According to rev-vdW-DF2, CH$_3$C(C)NH$_2$* on Rh(111) has a smallest bond length between C of the adsorbate and Rh of the surface of 1.95 Å, a smallest bond length between N of the adsorbate and Rh of the surface of 2.18 Å, a length of the longest C-C bond within the adsorbed species of 1.50 Å, a C–H bond length in the adsorbate of 1.10 Å, a C–N bond length in the adsorbate of 1.48 Å and a N–H bond length in the adsorbate of 1.03 Å.